compound  symmetry  theory  result
Bi2AsSe2  C2/m  GGA-PBEsol  G_VRH 20.40 GPa; Hill-averaged Young's modulus 52.01 GPa; highest zone-center phonon frequency of the computed cell 240.2 cm-1; Poisson's ratio from the Hill-averaged bulk and shear moduli 0.275; polycrystalline longitudinal sound velocity 2.851 km/s; polycrystalline transverse sound velocity 1.589 km/s
Si5Sn  P3m1  optPBE-vdW  G_VRH 50.13 GPa; Hill-averaged Young's modulus 122.1 GPa; elastic tensor component C11 143.1 GPa; elastic tensor component C12 38.68 GPa; elastic tensor component C13 31.50 GPa
Sc6Tl2InS3  C2/m  MACE-MPA-0 (machine-learned potential)  G_VRH 40.16 GPa; Hill-averaged Young's modulus 101.5 GPa; Poisson's ratio from the Hill-averaged bulk and shear moduli 0.264; polycrystalline longitudinal sound velocity 4.645 km/s; polycrystalline transverse sound velocity 2.631 km/s; Θ_D (elastic) 314.6 K
Rb2PBr5  I4mm  GGA-PBEsol  G_VRH 6.61 GPa; Hill-averaged Young's modulus 16.65 GPa; elastic tensor component C11 19.15 GPa; elastic tensor component C12 6.20 GPa; elastic tensor component C13 8.84 GPa
Mg6ZnO7  R-3m  rigid-ion Morse (force field)  G_VRH 102.4 GPa; Hill-averaged Young's modulus 256.2 GPa; elastic tensor component C11 310.3 GPa; elastic tensor component C12 104.0 GPa; elastic tensor component C13 99.53 GPa; elastic tensor component C33 314.8 GPa
NbPtSi  P4/nmm  MACE-MPA-0 (machine-learned potential)  G_VRH 74.77 GPa; Hill-averaged Young's modulus 201.9 GPa; elastic tensor component C11 275.2 GPa; elastic tensor component C12 212.6 GPa; elastic tensor component C13 178.2 GPa; elastic tensor component C33 336.1 GPa
CdZn5S3Se3  P3m1  Stillinger-Weber (force field)  G_VRH 34.63 GPa; Hill-averaged Young's modulus 89.91 GPa; elastic tensor component C11 118.2 GPa; elastic tensor component C12 50.09 GPa; elastic tensor component C13 49.26 GPa; elastic tensor component C33 135.2 GPa
ScZr2MgN  P4/mmm  PET-OMat-S (machine-learned potential)  G_VRH 74.15 GPa; Hill-averaged Young's modulus 182.1 GPa; elastic tensor component C11 230.9 GPa; elastic tensor component C12 66.37 GPa; elastic tensor component C13 57.85 GPa; elastic tensor component C33 185.7 GPa
Ge5Si7  P3m1  PET-OMAD-S (machine-learned potential)  G_VRH 46.27 GPa; Hill-averaged Young's modulus 116.0 GPa; elastic tensor component C11 148.0 GPa; elastic tensor component C12 48.18 GPa; elastic tensor component C13 39.74 GPa; elastic tensor component C33 155.2 GPa
CuHg2GaSe4  I-4  AM05  G_VRH 18.06 GPa; Hill-averaged Young's modulus 49.03 GPa; elastic tensor component C11 73.32 GPa; elastic tensor component C12 53.18 GPa; elastic tensor component C13 49.32 GPa; elastic tensor component C33 67.04 GPa
Ta2RuAl3  P63/mmc  MACE-MPA-0 (machine-learned potential)  G_VRH 82.96 GPa; Hill-averaged Young's modulus 216.0 GPa; elastic tensor component C11 278.9 GPa; elastic tensor component C12 132.6 GPa; elastic tensor component C13 129.9 GPa; elastic tensor component C33 293.4 GPa
B4Al2N3P3  C222  GGA-PBEsol  G_VRH 110.2 GPa; Hill-averaged Young's modulus 274.8 GPa; Poisson's ratio from the Hill-averaged bulk and shear moduli 0.247; H_V (empirical estimate) 16.64 GPa; polycrystalline longitudinal sound velocity 10.30 km/s; polycrystalline transverse sound velocity 5.973 km/s
ordered Mo0.375W0.625  Pmm2  PET-OMAD-S (machine-learned potential)  G_VRH 112.8 GPa; Hill-averaged Young's modulus 299.2 GPa; Poisson's ratio from the Hill-averaged bulk and shear moduli 0.326; polycrystalline longitudinal sound velocity 5.253 km/s; polycrystalline transverse sound velocity 2.667 km/s; Θ_D (elastic) 354.7 K
Mo3Ru2Cu  P4/mmm  PET-MAD-S 1.6 (machine-learned potential)  G_VRH 82.91 GPa; Hill-averaged Young's modulus 221.1 GPa; elastic tensor component C11 372.4 GPa; elastic tensor component C12 113.8 GPa; elastic tensor component C13 189.6 GPa; elastic tensor component C33 267.4 GPa
ordered In0.75Al0.25As0.5Sb0.25P0.25  Cm  PET-OMAD-S (machine-learned potential)  G_VRH 25.56 GPa; Hill-averaged Young's modulus 66.49 GPa; highest zone-center phonon frequency of the computed cell 361.0 cm-1; mixing enthalpy with respect to Cmm2 In3AlAs2Sb2 and Cmm2 In3AlAs2P2 13.56 meV atom⁻¹; Poisson's ratio from the Hill-averaged bulk and shear moduli 0.301; H_V (empirical estimate) 3.860 GPa
ordered In0.25Ga0.75S  Pm  PET-OMAD-S (machine-learned potential)  G_VRH 19.90 GPa; Hill-averaged Young's modulus 47.96 GPa; highest zone-center phonon frequency of the computed cell 372.0 cm-1; mixing enthalpy with respect to Pnnm InS and Pnnm GaS 10.72 meV atom⁻¹; Poisson's ratio from the Hill-averaged bulk and shear moduli 0.205; polycrystalline longitudinal sound velocity 3.481 km/s
SnSi2Ge4C  Pm  PET-MAD-S 1.6 (machine-learned potential)  G_VRH 48.57 GPa; Hill-averaged Young's modulus 120.8 GPa; highest zone-center phonon frequency of the computed cell 620.2 cm-1; mixing enthalpy with respect to Pm SnSi6C and Pm SnGe6C 28.42 meV atom⁻¹; Poisson's ratio from the Hill-averaged bulk and shear moduli 0.244; H_V (empirical estimate) 7.334 GPa
Ta2VCu  P42/mmc  SevenNet-0 (machine-learned potential)  G_VRH 40.72 GPa; Hill-averaged Young's modulus 113.9 GPa; elastic tensor component C11 303.8 GPa; elastic tensor component C12 112.0 GPa; elastic tensor component C13 133.6 GPa; elastic tensor component C33 321.2 GPa
In2GaBSb4  Pmm2  PET-OMAD-S (machine-learned potential)  G_VRH 23.79 GPa; Hill-averaged Young's modulus 61.86 GPa; Poisson's ratio from the Hill-averaged bulk and shear moduli 0.300; H_V (empirical estimate) 3.592 GPa; polycrystalline longitudinal sound velocity 3.771 km/s; polycrystalline transverse sound velocity 2.014 km/s
Rh3Al5  P-6m2  HSE  G_VRH 29.39 GPa; Hill-averaged Young's modulus 82.01 GPa; elastic tensor component C11 172.9 GPa; elastic tensor component C12 87.83 GPa; elastic tensor component C13 104.4 GPa; elastic tensor component C33 266.7 GPa
Ag2HgSiS2Se2  Fmm2  GGA-PBEsol  G_VRH 16.28 GPa; Hill-averaged Young's modulus 44.88 GPa; Poisson's ratio from the Hill-averaged bulk and shear moduli 0.378; polycrystalline longitudinal sound velocity 3.744 km/s; polycrystalline transverse sound velocity 1.658 km/s; Θ_D (elastic) 194.9 K
ZrWSn2S8  C2/m  PET-MAD-S 1.6 (machine-learned potential)  G_VRH 24.81 GPa; Hill-averaged Young's modulus 61.14 GPa; Poisson's ratio from the Hill-averaged bulk and shear moduli 0.232; polycrystalline longitudinal sound velocity 3.962 km/s; polycrystalline transverse sound velocity 2.340 km/s; Θ_D (elastic) 269.5 K
CaMgS2  R-3m  PET-OMAD-S (machine-learned potential)  G_VRH 41.52 GPa; Hill-averaged Young's modulus 103.4 GPa; elastic tensor component C11 118.7 GPa; elastic tensor component C12 39.31 GPa; elastic tensor component C13 42.58 GPa; elastic tensor component C33 121.4 GPa
In6P3As2Sb  P-4m2  PET-MAD-S 1.6 (machine-learned potential)  G_VRH 25.86 GPa; Hill-averaged Young's modulus 67.51 GPa; elastic tensor component C11 97.37 GPa; elastic tensor component C12 28.75 GPa; elastic tensor component C13 46.67 GPa; elastic tensor component C33 80.36 GPa
InGaAlN3  P3m1  PET-OMAD-S (machine-learned potential)  G_VRH 78.10 GPa; Hill-averaged Young's modulus 202.1 GPa; elastic tensor component C11 284.1 GPa; elastic tensor component C12 106.2 GPa; elastic tensor component C13 86.72 GPa; elastic tensor component C33 343.6 GPa
ordered Cs0.5Na0.5MgBi  P4mm  GGA-PBEsol  G_VRH 7.51 GPa; Hill-averaged Young's modulus 19.65 GPa; elastic tensor component C11 46.92 GPa; elastic tensor component C12 3.98 GPa; elastic tensor component C13 10.01 GPa
ScAg5  P4/mmm  MACE-MPA-0 (machine-learned potential)  G_VRH 21.81 GPa; Hill-averaged Young's modulus 59.85 GPa; elastic tensor component C11 90.64 GPa; elastic tensor component C12 85.72 GPa; elastic tensor component C13 65.14 GPa; elastic tensor component C33 92.84 GPa
AgAl5  P-1  EAM (force field)  G_VRH 27.21 GPa; Hill-averaged Young's modulus 74.20 GPa; Poisson's ratio from the Hill-averaged bulk and shear moduli 0.364; polycrystalline longitudinal sound velocity 5.611 km/s; polycrystalline transverse sound velocity 2.596 km/s; Θ_D (elastic) 341.0 K
CaCuCN  P4/nmm  MACE-MPA-0 (machine-learned potential)  G_VRH 59.38 GPa; Hill-averaged Young's modulus 152.3 GPa; elastic tensor component C11 160.1 GPa; elastic tensor component C12 100.8 GPa; elastic tensor component C13 73.42 GPa; elastic tensor component C33 237.6 GPa
Ti3Ir2NiZnAl2  Amm2  MACE-MPA-0 (machine-learned potential)  G_VRH 60.84 GPa; Hill-averaged Young's modulus 159.2 GPa; Poisson's ratio from the Hill-averaged bulk and shear moduli 0.308; polycrystalline longitudinal sound velocity 4.987 km/s; polycrystalline transverse sound velocity 2.627 km/s; Θ_D (elastic) 356.4 K
Mg2BeHgZn2S6  C2  PET-OMAD-S (machine-learned potential)  G_VRH 26.43 GPa; Hill-averaged Young's modulus 70.18 GPa; highest zone-center phonon frequency of the computed cell 531.3 cm-1; Poisson's ratio from the Hill-averaged bulk and shear moduli 0.328; polycrystalline longitudinal sound velocity 5.077 km/s; polycrystalline transverse sound velocity 2.572 km/s
Hf2TiN  P63/mmc  MACE-MPA-0 (machine-learned potential)  G_VRH 81.10 GPa; Hill-averaged Young's modulus 209.8 GPa; elastic tensor component C11 295.9 GPa; elastic tensor component C12 110.0 GPa; elastic tensor component C13 97.98 GPa; elastic tensor component C33 319.3 GPa